Simulation summary

Q: What does r²SCAN give for intermetallic PtNi3Cu3Al (R3m)?
A: The density of electronic states g(E) within roughly 0.2 eV on either side of the Fermi level is 0.551 states/eV per atom.